Simulation summary

When the band of the antisymmetric Mo-F stretch of F bonded to Mo (the higher in wavenumber of 2 such; one mode per cell) at the reacting site after the step MoF6 → MoF5* + F* on bare Ir(111) (1.0 nm² cell) is calculated with PBEsol (remark: the product may have lower forms), the mean length of the stretching bonds is 1.836 Å.
When the band of the symmetric N-C stretch of CH3 bonded to N (one mode per cell) at the reacting site before the step NMe2* → MeN=CH2* + H* (earlier: NMe2 is adsorbed alone) on Ru(0001) with no preadsorbed species (1.0 nm² cell) is calculated with rev-vdW-DF2, the mean length of the stretching bonds is 1.469 Å.
We ran PBEsol on the band of the Si-Si stretch of SiH3 bonded to Si (mixed with the motion of the slab's own bonds; 2 modes per cell) at the reacting site after the step Si2H6(g) → SiH3* + SiH3* (at two neighbouring top atoms (bare Si and bare Si)) on otherwise hydrogen-terminated Si(111) surface (1.2 nm² cell) (remark: the product may have lower forms) and found that its mean length of the stretching bonds is 2.347 Å.
When the band of the antisymmetric Si-N stretch of NH bonded to two Si (the higher in wavenumber of 2 such; one mode per cell) at the reacting site after the step N-H* + Si(nPr)Cl3 → N-Si(nPr)Cl2* + HCl on β-Si3N4(0001) with 6.0 NH2 and 6.0 NH per nm² (1.5 nm² cell) is calculated with r²SCAN+rVV10 (remark: the product may have lower forms), the mean length of the stretching bonds is 1.698 Å, the Cartesian force constant between the bond's two atoms (along the bond) is 22.1 eV/Å² and the share of the named motion in the band is 79 %.
When the band of the Ga-O stretch of OH bonded to Ga (one mode per cell) at the reacting site before the step O-H* + O-SiH2(NEt2)* → (O)2SiH2* + HNEt2 (earlier: SiH2(NEt2)2 binds at O-H and loses NEt2 as HNEt2) on InGaZnO4 (amorphous, surface OH: 6.9 nm⁻²) (1.2 nm² cell) is calculated with rev-vdW-DF2 (remark: one small patch, and a learned potential made the glass), the mean length of the stretching bonds is 1.841 Å.
When the band of the O-H stretch of weakly hydrogen-bonded OH bonded to Si (the higher in wavenumber of 2 such; one mode per cell) at the reacting site before the step O-HfI3* + H2S → O-HfI2(SH)* + HI (earlier: HfI4 binds at O-H and loses I as HI) on α-cristobalite SiO2(101) with 4.9 single silanols per nm² (1.6 nm² cell) is calculated with PBEsol, the mean length of the stretching bonds is 0.977 Å.
We ran r²SCAN+rVV10 on the band of the symmetric Si-Cl stretch of Cl bonded to Si (mixed with the Hf-O stretch of O bonded to three Hf and Si; skeletal bend at Si bonded to two Cl, two O and Si; the lower in wavenumber of 2 such; one mode per cell) at the reacting site after the step O-H* + Si2Cl6 → O-Si(SiCl3)Cl2* + HCl (SiCl3 = trichlorosilyl) on hydroxylated (-111) surface of monoclinic HfO2 with 2.3 terminal OH/nm² and 2.3 bridging OH/nm² (1.3 nm² cell) (remark: the product may have lower forms) and found that its mean length of the stretching bonds is 2.052 Å, its Cartesian force constant between the bond's two atoms (along the bond) is 14.4 eV/Å² and its share of the named motion in the band is 29 %.
When the band of the S-H stretch of hydrogen-bonded SH2 bonded to Zn (the higher in wavenumber of 2 such; one mode per cell) at the reacting site after the step S-H* + MoO2Cl2 → S-MoO2Cl* + HCl on ZnS(110) (B3 structure) with a partially dissociated H2S layer (1:1 with surface Zn, one-third present as SH + H) (1.2 nm² cell) is calculated with rev-vdW-DF2 (remark: the product may have lower forms), the mean length of the stretching bonds is 1.368 Å.
We ran r²SCAN+rVV10 on the band of the Ge-O stretch of O bonded to Ge and Mo (one mode per cell) at the reacting site after the step MoO2Cl2 → MoO2Cl* + Cl* on bare Ge(100), with buckled dimers (p(2×2)) (1.3 nm² cell) (remark: the product may have lower forms) and found that its mean length of the stretching bonds is 1.898 Å and its Cartesian force constant between the bond's two atoms (along the bond) is 8.2 eV/Å².
We ran r²SCAN+rVV10 on the band of the symmetric Mo-O stretch of O bonded to C and two Mo (2 modes per cell) at the reacting site after the step Ru(dmbd)(CO)3 → Ru(dmbd)(CO)2* + CO* (dmbd = 2,3-dimethylbutadiene) on Mo(110) with no preadsorbed species (1.1 nm² cell) (remark: the product may have lower forms) and found that its mean length of the stretching bonds is 2.193 Å, its Cartesian force constant between the bond's two atoms (along the bond) is 6.2 eV/Å² and its share of the named motion in the band is 61 %.
We ran PBEsol on the band of the O-H stretch of hydrogen-bonded OH bonded to two Al (the lower in wavenumber of 2 such; one mode per cell) at the reacting site after the step O-H* + Si(nPr)Cl3 → O-Si(nPr)Cl2* + HCl on α-Al2O3(0001) (hydroxylated, bridging OH: 15.3 nm⁻²) (1.4 nm² cell) (remark: the product may have lower forms) and found that its mean length of the stretching bonds is 0.980 Å.